r²SCAN+rVV10 gives the reaction Ru(tmm)(CO)3 → Ru(tmm)(CO)2* + CO* (Ru(tmm)(CO)3 = tricarbonyl(trimethylenemethane)ruthenium) at a full inhibitor layer of pivalic acid (bound by tBuCOOH → C5H9O2* + ½ H2; 3.4 per nm²), less one molecule per cell, on bare Cu(111) (1.48 nm² cell) (remark: not checked against measurements; an unconfirmed saddle; the inhibitors move aside, over an unknown barrier) an apparent activation energy relative to the separated reactants of -0.79 eV, an E_TS − E_IS, with the adsorbed state as initial state (IS) of 0.37 eV and a shift of the transition-state energy by the inhibitor, inhibited less uninhibited surface, each at its best site of -0.03 eV.
rev-vdW-DF2//r²SCAN+rVV10 gives the reaction SiH3(nBu) → C4H11Si* + H* (by C-H scission; SiH3(nBu) = butylsilane) on clean Ru(0001) (1.01 nm² surface unit cell) (remark: r2SCAN+rVV10 missed its lab check on barriers; other bonds change too) an apparent activation energy relative to the separated reactants of -2.20 eV and a maximum barrier from a local minimum on the reaction path of 0.40 eV.
ωB97M-V//r²SCAN+rVV10 predicts that the reaction O-H* + Hf(OiPr)4 → O-Hf(OiPr)3* + iPrOH (Hf(OiPr)4 = tetraisopropoxohafnium) at a full inhibitor layer of acetic acid (bound by AcOH + OH* → C2H3O2* + H2O; 3.4 per nm²), less one molecule per cell, on OH-terminated amorphous SiO2 (4.1 OH nm⁻²) (1.45 nm² surface unit cell) (remark: not checked against measurements; an unconfirmed saddle; one patch of a glass that a learned potential made; the slab has a lower form) has an apparent activation energy relative to the separated reactants of -1.07 eV, an E_TS − E_IS, with the adsorbed state as initial state (IS) of 0.83 eV and a shift of the transition-state energy by the inhibitor, inhibited less uninhibited surface, each at its best site of 0.19 eV.
rev-vdW-DF2//r²SCAN+rVV10 predicts that the reaction AlMe3 → AlMe2* + Me* (AlMe3 = trimethylaluminium) at a full inhibitor layer of butanethiol (bound by BuSH → C4H9* + S* + ½ H2; 2.7 per nm²) on bare W(110) (1.48 nm² cell) (remark: not checked against measurements; the inhibitors move aside, over an unknown barrier; the top may be a constrained point on the way into the layer) has an apparent activation energy relative to the separated reactants of 0.15 eV.
r²SCAN+rVV10 predicts that the reaction O-H* + HfCl4 → O-HfCl3* + HCl at a full inhibitor layer of bis(dimethylamino)dimethylsilane (bound by SiMe2(NMe2)2 + H* → SiC4H12N* + C2H7N; 1.7 per nm²), less one molecule per cell, on OH-terminated amorphous HfO2 (6.7 OH nm⁻²) (1.19 nm² surface unit cell) (remark: not checked against measurements; from a constrained structure, not a true saddle; one patch of a glass that a learned potential made; the true top may be higher) has an apparent activation energy relative to the separated reactants of -1.32 eV, an E_TS − E_IS, with the adsorbed state as initial state (IS) of 0.83 eV and a shift of the transition-state energy by the inhibitor, inhibited less uninhibited surface, each at its best site of 0.32 eV.
optB88-vdW//r²SCAN+rVV10 gives the reaction O-H* + Ru(tmm)(CO)3 → O-Ru(CO)3(tmm·H)* (Ru(tmm)(CO)3 = tricarbonyl(trimethylenemethane)ruthenium) at a full inhibitor layer of (dimethylamino)trimethylsilane (bound by SiMe3(NMe2) + H* → SiC3H9* + C2H7N; 3.9 per nm²) on OH-terminated amorphous Ta2O5 (4.7 OH nm⁻²) (1.27 nm² surface unit cell) (remark: not checked against measurements; a structure isn't fully relaxed; from a constrained structure, not a true saddle; one patch of a glass that a learned potential made; the slab has a lower form) an apparent activation energy relative to the separated reactants of 5.51 eV, an E_TS − E_IS, with the adsorbed state as initial state (IS) of 6.23 eV and a shift of the transition-state energy by the inhibitor, inhibited less uninhibited surface, each at its best site of 5.44 eV.
HSE06-D3(BJ)//r²SCAN+rVV10 gives the reaction O-H* + MoO2Cl2 → O-MoO2Cl* + HCl at a full inhibitor layer of ethanol (bound by EtOH + OH* → C2H5O* + H2O; 4.5 per nm²), less one molecule per cell, on m-ZrO2(-111) hydroxylated with 4.5 bridging OH nm⁻² (1.33 nm² surface unit cell) (remark: not checked against measurements; a higher saddle may lie on the way; an unconfirmed saddle) an apparent activation energy relative to the separated reactants of -1.95 eV, an E_TS − E_IS, with the adsorbed state as initial state (IS) of 0.38 eV and a shift of the transition-state energy by the inhibitor, inhibited less uninhibited surface, each at its best site of 0.38 eV.
optB88-vdW//r²SCAN+rVV10 predicts that the reaction N-H* + MoCl5 → N-MoCl4* + HCl at a full inhibitor layer of butanoic acid (bound by nPrCOOH + NH2* → C4H7O2* + NH3; 4.3 per nm²), less one molecule per cell, on amorphous Si3N4 with 4.3 NH2 and 4.3 NH per nm² (1.16 nm² cell) (remark: not checked against measurements; from a constrained structure, not a true saddle; its edge-sharing tetrahedra may be unusually reactive; one patch of a glass that a learned potential made; the slab has a lower form; the true top may be higher) has an apparent activation energy relative to the separated reactants of 0.14 eV, an E_TS − E_IS, with the adsorbed state as initial state (IS) of 1.23 eV and a shift of the transition-state energy by the inhibitor, inhibited less uninhibited surface, each at its best site of 1.16 eV.
optB88-vdW//r²SCAN+rVV10 gives the reaction Hf(NMe2)4 → C8H23HfN4* + H* (by C-H scission; Hf(NMe2)4 = tetrakis(dimethylamido)hafnium) at a full inhibitor layer of bis(dimethylamino)dimethylsilane (bound by SiMe2(NMe2)2 → SiC6H17N2* + ½ H2; 1.2 per nm²) on bare Pt(111) (1.67 nm² cell) (remark: not checked against measurements; an unconfirmed saddle; other bonds change too) an apparent activation energy relative to the separated reactants of -0.63 eV, an E_TS − E_IS, with the adsorbed state as initial state (IS) of 0.68 eV and a shift of the transition-state energy by the inhibitor, inhibited less uninhibited surface, each at its best site of 2.28 eV.
rev-vdW-DF2//r²SCAN+rVV10 predicts that the reaction Ru(tmm)(CO)3 → C7H5O3Ru* + H* (by C-H scission; Ru(tmm)(CO)3 = tricarbonyl(trimethylenemethane)ruthenium) at a full inhibitor layer of acetic acid (bound by AcOH → C2H3O2* + ½ H2; 6.8 per nm²), less one molecule per cell, on clean Co(0001) (1.47 nm² surface unit cell) (remark: not checked against measurements; an unconfirmed saddle; the inhibitors move aside, over an unknown barrier; the top may be a constrained point on the way into the layer) has an apparent activation energy relative to the separated reactants of 1.13 eV, an E_TS − E_IS, with the adsorbed state as initial state (IS) of 1.73 eV and a shift of the transition-state energy by the inhibitor, inhibited less uninhibited surface, each at its best site of 3.32 eV.
PBE0-D3(BJ) on r²SCAN+rVV10 geometries predicts that the reaction Si-H + H2S → Si-SH + H2 of one molecule with one Si-H bond in hydrogenated amorphous silicon carbonitride (a-SiCN:H, 39 at.% H, Si36N22C28H54 cell) (for a single site chosen for its low-energy transition state, bond length 1.5 Å, the Si under attack bound to 2 H, 1 N and 1 C and the departing H to 1 Si) (remark: barely checked against measurements; the glass is a bond-switching model; probably about 0.2 eV too low, to judge by coupled cluster on molecules) has a ΔE‡ (relative to the separated gas molecule and glass) of 1.34 eV and a transition-state energy above the molecule's lowest state beside the bond of 1.80 eV.
r²SCAN on r²SCAN+rVV10 geometries predicts that the reaction Si-O + H2O → Si-OH + H-O of one molecule with one Si-O bond in phosphosilicate glass with one P to eight Si (modelled as Si32P4O74) (at one 1.62 Å bond picked for a low transition state, with the attacked Si bonded to 4 O, and the leaving O to 2 Si at an angle of 132° to the bond) (remark: barely checked against measurements; the glass is a bond-switching model; probably about 0.2 eV too low, to judge by coupled cluster on molecules) has a ΔE‡ (relative to the separated gas molecule and glass) of 0.41 eV and a transition-state energy above the molecule's lowest state beside the bond of 0.84 eV.
rev-vdW-DF2//r²SCAN+rVV10 gives the reaction MoCl5 → MoCl4* + Cl* at a full inhibitor layer of butanoic acid (bound by nPrCOOH + OH* → C4H7O2* + H2O; 4.5 per nm²) on OH-terminated amorphous Al2O3 (7.2 OH nm⁻²) (1.11 nm² surface unit cell) (remark: not checked against measurements; from a constrained structure, not a true saddle; one patch of a glass that a learned potential made; the slab has a lower form) an apparent activation energy relative to the separated reactants of 2.75 eV, an E_TS − E_IS, with the adsorbed state as initial state (IS) of 3.27 eV and a shift of the transition-state energy by the inhibitor, inhibited less uninhibited surface, each at its best site of 4.17 eV.
HSE06-D3(BJ)//r²SCAN+rVV10 predicts that the reaction MoCl5 → MoCl4* + Cl* at a full inhibitor layer of bis(dimethylamino)dimethylsilane (bound by SiMe2(NMe2)2 + H* → SiC4H12N* + C2H7N; 2.0 per nm²), less one molecule per cell, on amorphous TiO2 with 4.1 OH per nm² (1.46 nm² cell) (remark: not checked against measurements; from a constrained structure, not a true saddle; one patch of a glass that a learned potential made) has an apparent activation energy relative to the separated reactants of -1.42 eV, an E_TS − E_IS, with the adsorbed state as initial state (IS) of 0.22 eV and a shift of the transition-state energy by the inhibitor, inhibited less uninhibited surface, each at its best site of 0.15 eV.
r²SCAN+rVV10 gives the reaction [C5H4N]* + Ru(EtCp)(dmpd) → dmpd* + [C5H4N]Ru(EtCp)* (Ru(EtCp)(dmpd) = (2,4-dimethylpentadienyl)(ethylcyclopentadienyl)ruthenium) at a full inhibitor layer of pyridine (bound by pyridine → C5H4N* + ½ H2; 4.5 per nm²) on clean TiN(100) surface (1.78 nm² surface unit cell) (remark: not checked against measurements; from a constrained structure, not a true saddle) an apparent activation energy relative to the separated reactants of 6.80 eV and an E_TS − E_IS, with the adsorbed state as initial state (IS) of 7.44 eV.
r²SCAN+rVV10 gives the etch step (*Si)SiI3 + I(g) → *Si• + SiI4(g) (I• breaking the last Si-Si back bond) on Si(111), with one H on each top Si atom (1.15 nm² cell) (remark: this method missed its lab check on barriers; a lower path may exist; its electronic state is in doubt; semilocal DFT tends to lower or remove radicals' barriers; without the halogen atom's spin-orbit coupling) an E_TS relative to the separated reactants of 0.54 eV.